Calculated properties

single Ni adatom on 1.5% biaxially tensile-strained Ta(110)
functional: r2SCAN+rVV10
distance to the closest Ta atom at the transition state for the easiest surface hop: 2.37 angstrom
Δz from the clean surface's topmost atom, at the saddle point of the hop with the lowest activation energy: 1.79 angstrom
atoms-in-molecules (AIM) charge at the saddle point of the minimum-barrier hop: -0.63 e
abs(m$_{s}$) of the adatom from Hirshfeld partitioning, saddle point of the lowest-barrier hop: 0.00 μ_B